Calculated properties

At the LDA+U level, grattarolaite (Fe3PO7) [R3m] (+2.4% biaxial strain in the (0001) plane) (remark: not the ground state; doubtful) shows a mean electron effective mass of 2.77 electron masses.

According to r2SCAN, rhombohedral MgCd2ZnSe4 [R3m] has a mean electron effective mass of 0.13 electron masses.

According to LDA, trigonal Be3ZnS2Se2 [P3m1] has a mean electron effective mass of 0.27 electron masses.

According to SCAN, orthorhombic PZT 50/50 [Pmm2] (ε_biax = +1% in the (001) plane, all other strains zero) (remark: doubtful) has a mean electron effective mass of 0.51 electron masses.

According to PBE, rhombohedral HfSn3S8 [R-3m] (-1.5% [1-100] uniaxial strain, lateral dimensions fixed) has a mean electron effective mass of 0.41 electron masses.

According to GFN1-xTB (tight binding), Mo2SSe3 [P3m1] (-1% biaxial strain in the (0001) plane) (remark: doubtful: it relaxed to a cell whose proportions differ from the given one's by over 8%) has a mean electron effective mass of 0.94 electron masses.

According to rSCAN, monoclinic SnPb7S2Se6 [Pm] has a mean electron effective mass of 0.15 electron masses.

At the PBEsol level, Hf2ZrGe3N8 [P1] (on the lattice of Hf2ZrSi3N8) shows a mean electron effective mass of 1.17 electron masses.

At the WC level, a 2D form of SnCdSe2 (uniaxial ε = +3% along the shortest lattice translation) shows a mean electron effective mass of 0.33 electron masses.

At the PBEsol level, hexagonal InGaO3 [P63/mmc] (+3% uniaxial strain along [0001]) shows a mean electron effective mass of 0.18 electron masses.

At the PBEsol level, cubic zinc oxide [F-43m] (+5.4% shear deformation between [001] and [110]) shows a mean electron effective mass of 0.11 electron masses. Experimentally, unstrained ZnO (phase not stated) has an electron mass of 0.27 m_e (4 K).

At the PBEsol level, Sc3InN4 [R-3m] shows a mean electron effective mass of 0.41 electron masses.

At the PBE level, rhombohedral Sc3InAlN5 [R3m] shows a mean electron effective mass of 0.48 electron masses.

At the PBEsol level, monoclinic Ag2In2GeS6 [Cc] (+1.12% shear deformation between [010] and [001]) shows a mean electron effective mass of 0.18 electron masses.

At the LDA level, Mg2ZnO3 [P3m1] (+0.8% biaxial strain in the (0001) plane) shows a mean electron effective mass of 0.32 electron masses.

According to optB88-vdW, monoclinic WTeMo2O12 [Cm] (ε_biax = -1.5% in the (001) plane, all other strains zero) has a mean electron effective mass of 1.91 electron masses.